Calculated properties

N4 Sc1 Ti3 (space group Pm-3m) by DFT (r2SCAN) -> B_0 273 GPa